Simulation summary

Calculations on the solute Mo on the (0001) surface of Ru [P63/mmc] (unreconstructed, with the B step (close-packed, with a triangular microfacet), on the vicinal (01-19) surface with terraces 10.5 Å wide on average, between A and B steps in turn, one Mo per 8.1 Å of step, with Mo attached to the step as an adatom) with GGA-PBEsol (remark: converged only to about 0.04 eV) yield a work function change relative to the clean surface of -0.12 eV.

Calculations on the Sn impurity on the (100) surface of Cu [Fm-3m, #225] (unreconstructed, with the step along [011], on the vicinal (9 -1 1) surface with terraces 11.4 Å wide, one Sn per 7.6 Å of step, with Sn attached to the step as an adatom) with GGA-PBEsol (remark: converged only to about 0.04 eV) yield a work function change relative to the clean surface of -0.05 eV.

Calculations on the Al impurity on the (110) surface of Mo [Im-3m, #229] (unreconstructed, with the step along [1-11], on the vicinal (5 4 -1) surface with terraces 11.5 Å wide, one Al per 8.1 Å of step, with Al in place of a top-layer Mo atom in the terrace's middle) with GGA-PBEsol (remark: converged only to about 0.04 eV) yield a work function change relative to the clean surface of 0.01 eV.